crystal; space group; system; theory; remark; result
Mg2AsN3; Cc; -; HSE06; -; mean atomic volume 12.0 Å3/atom
CuBaNaSe2; Fddd; (117) surface plane; r2SCAN; perhaps lowered by a distortion; surface energy σ 0.33 J/m²
NbMg6Sb2N9; C2/m; -; the study of doping limits (r²SCAN+rVV10, against HSE06's band edges); -; "p-type doping limit above the VBM 1.04 eV; n-type doping limit below the CBM 1.31 eV; doping limit (lesser of n-type and p-type) 1.04 eV"
ZnBa2O2Te; P4/mmm; -; HSE06; -; "calculated minimum vertical gap between the valence and conduction bands 0.88 eV; density ρ 6.25 g cm⁻³; energy relative to the most stable decomposition products 90 meV/atom"